With MS2, we obtain for rhombohedral BiAlO₃ ([112̄0] axis strained uniaxially by -1.2%) (remark: doubtful) a direction-averaged hole mass mh (harmonic mean) of 1.874 m0.
Calculations on MgBeCd₂Te₄ (P3m1, trigonal) (at the lattice parameters of MgBeZn₂Te₄) with PBEsol+D3(BJ) yield a direction-averaged hole mass mh (harmonic mean) of 0.322 m0.
Calculations on carbon disulfide (CS₂) (Pbcn, orthorhombic) with SCAN+rVV10 yield a direction-averaged hole mass mh (harmonic mean) of 1.432 m0.
With optB88-vdW, we obtain for CsO₂Cl (Cmcm, orthorhombic) ((100) biaxial strain, ε = +3%) a direction-averaged hole mass mh (harmonic mean) of 2.321 m0.
Calculations on Ca₅B₃O₉F (Cm, monoclinic) (shear strain of +6.75% between the [100] and [010] directions) with DFT-PBEsol (remark: doubtful) yield a direction-averaged hole mass mh (harmonic mean) of 5.423 m0.
Calculations on zinc metagermanate (ZnGeO₃) (R3̄c, rhombohedral) (at the lattice parameters of ZnSnO₃) with DFT (r2SCAN) yield a direction-averaged hole mass mh (harmonic mean) of 2.756 m0.
With DFT (LDA), we obtain for TeAsBr (C2/m, monoclinic) (remark: doubtful) a direction-averaged hole mass mh (harmonic mean) of 0.786 m0.
Calculations on KLaTi2O6 (Amm2) with DFT-PBEsol (remark: doubtful) yield a direction-averaged hole mass mh (harmonic mean) of 1.367 m0.
With DFT (r2SCAN), we obtain for CsRbAgBi (Ama2, orthorhombic) (remark: doubtful) a direction-averaged hole mass mh (harmonic mean) of 4.137 m0.
With rVV10, we obtain for C₁₁H₂₀N₂O₃ (P1, triclinic) (external pressure of 2 GPa) (remark: doubtful: the cell isn't fully relaxed) a direction-averaged hole mass mh (harmonic mean) of 4.215 m0.
Calculations on Hf₂N₂O (C2/m, monoclinic) ((001) biaxial strain, ε = +2%) with DFT (r2SCAN) yield a direction-averaged hole mass mh (harmonic mean) of 0.899 m0 and a mean in-plane normal stress in the tension-positive convention of 7.852 GPa.
Calculations on C₁₆H₆Cl₂N₄ (P2₁/c, monoclinic) (external pressure of 6 GPa) with rVV10 yield a direction-averaged hole mass mh (harmonic mean) of 1.648 m0.
With hybrid DFT (HSE06), we obtain for K2SrCdSb2 (P-4m2) (remark: doubtful) a direction-averaged hole mass mh (harmonic mean) of 0.365 m0.
In experiments on SiC (6H, P63mc), the hole mass is 1 m_e (p-type, Hall measurements). With mBJ, we obtain for silicon carbide (SiC) (P3m1, trigonal) ([11̄00] axis strained uniaxially by -1%) a direction-averaged hole mass mh (harmonic mean) of 0.642 m0 and a median of the optical transition energies of 8.464 eV.
Calculations on BaHfNb₂O₈ (P3̄m1, trigonal) with DFT-PBEsol (remark: doubtful) yield a direction-averaged hole mass mh (harmonic mean) of 2.988 m0.
Calculations on C₁₂H₁₂O₄ (C2/m, monoclinic) (external pressure of 4.5 GPa) with DFT (r2SCAN) (remark: doubtful) yield a direction-averaged hole mass mh (harmonic mean) of 1.390 m0.
Calculations on silver tricyanomethanide (AgC₄N₃) (Ima2, orthorhombic) ((010) biaxial strain, ε = -0.8%) with r²SCAN+D3(BJ) (remark: doubtful) yield a direction-averaged hole mass mh (harmonic mean) of 1.450 m0.
With vdW-DF3-opt1, we obtain for H₈P₂ClF (F4̄3m, cubic) (remark: doubtful) a direction-averaged hole mass mh (harmonic mean) of 1.343 m0.
With rSCAN, we obtain for CH₂As₄ (P1, triclinic) a direction-averaged hole mass mh (harmonic mean) of 0.919 m0.
Calculations on α-molybdenum ditelluride ((112̄0) biaxial strain, ε = +0.75%) with DFT (LDA) yield a direction-averaged hole mass mh (harmonic mean) of 1.554 m0, a strain energy of 0.788 meV atom⁻¹ and a mean in-plane normal stress in the tension-positive convention of 0.724 GPa.
Calculations on W₄SeTe₇ (Pm, monoclinic) (uniaxial [100] strain of +2.4%, laterally clamped) with r²SCAN+rVV10 yield a direction-averaged hole mass mh (harmonic mean) of 1.143 m0 and a uniaxial stress (+ tensile, − compressive) of 3.190 GPa.
Calculations on delafossite AgScO2 (R-3m) with DFT (r2SCAN) yield a direction-averaged hole mass mh (harmonic mean) of 0.723 m0, a Hill-averaged shear modulus GH of 39.66 GPa, a VRH Young's modulus of 108.5 GPa, a second-order elastic constant C11 of 217.2 GPa and a second-order elastic constant C12 of 69.25 GPa.
With DFT (r2SCAN), we obtain for LiAuH₂ (R3̄m, rhombohedral) a direction-averaged hole mass mh (harmonic mean) of 0.133 m0.
Calculations on ScHOSe (Cmc21) with rev-vdW-DF2 yield a direction-averaged hole mass mh (harmonic mean) of 0.731 m0.